Simulation summary

crystal & symmetry & method & remark & heat of formation [eV atom⁻¹] \\
\hline
TiMnNiAl intermetallic & F-43m & OFR2 & - & -0.5 \\
BaCaBiTaO₆ & R3 & MACE-MPA-0+D3(BJ) (machine-learned potential) & - & -2.8 \\
Ti₈ZnPt₃ intermetallic & C2/m & SOGGA & - & -0.6 \\
Zn₂GeSe₄ & I-42m & r2SCAN & - & -0.6 \\
Y2SbO2 & I4/mmm & LDA & - & -3.0 \\
Y₆TeO₁₂ & R-3 & PBEsol & - & -3.2 \\
aluminum zirconium nitride (Al₂ZrN₂) & R-3m & LDA & doubtful: it includes the strain energy of another functional's geometry & -1.3 \\
niobium nickel silicide (Nb₂NiSi₂) & Immm & PBEsol & - & -0.8 \\
lithium strontium arsenide (Li₄SrAs₂) & R-3m & BEEF-vdW & - & -0.9 \\
IrGa₂ intermetallic & Fm-3m & HSE06 & doubtful: it includes the strain energy of another functional's geometry & -0.5 \\
zirconium niobium molybdenum nitride (Zr₃Nb₂MoN₆) & P3m1 & BLYP & doubtful: it includes the strain energy of another functional's geometry & -1.3 \\
K₂VI₃F & Immm & PBEsol & - & -1.5 \\
ZrHf2SSe5 & P3m1 & MS-PBEl & doubtful: it includes the strain energy of another functional's geometry & -1.4 \\
Mg₂Zn₂SSe₃ & P3m1 & HSE06 & - & -1.1 \\
MgZn₃S₂Te₂ & R3m & HSE06 & doubtful: it includes the strain energy of another functional's geometry & -0.9 \\
magnesium cadmium zinc oxide (Mg₂CdZnO₄) & R3m & PBEsol & - & -2.0 \\
Pb₄CdHgS₄Se₂ & P1 & LDA & - & -0.5 \\
In₃GaSbAs₃ & P3m1 & PBEsol & - & -0.1 \\
sodium strontium gallium fluoride (NaSrGaF₆) & P312 & PET-MAD-S 1.6 (machine-learned potential) & - & -3.4 \\
cadmium mercury zinc selenide (CdHgZn₂Se₄) & P-42m & SG4 & - & -0.5 \\
Cs3RbNi2O4 & Amm2 & PBEsol & - & -1.1 \\
K2AgIrCl6 & P-3m1 & r2SCAN & - & -1.3 \\
Hf₂CAs & P6₃/mmc & LDA & - & -1.1 \\
Bi₃Sb₂Te & P-3m1 & r2SCAN & - & 0.0 \\
hafnium carbide (Hf₂C) & P-3m1 & RPA@r2SCAN & - & -0.7 \\
rubidium potassium gold carbide (RbKAu₂C₄) & I4/mmm & TM & - & 0.3 \\
Zr3PdPtNiAl3 & P-6 & HSE06 & doubtful: it includes the strain energy of another functional's geometry & -0.9 \\
scandium indium aluminum nitride (Sc₂InAlN₄) & Cm & mBEEF & doubtful: it includes the strain energy of another functional's geometry & -1.2 \\
Cd₂ZnSeTeS & Cc & LDA & doubtful: it includes the strain energy of another functional's geometry & -0.5 \\
Nb3Mo3NiAl & Pmm2 & HSE06 & doubtful: it includes the strain energy of another functional's geometry & -0.1 \\
Ba₂LuO₃F & P4/nmm & AM05 & doubtful: it includes the strain energy of another functional's geometry & -3.4 \\
Zn4S2SeTe & Cm & PBEsol & - & -0.6 \\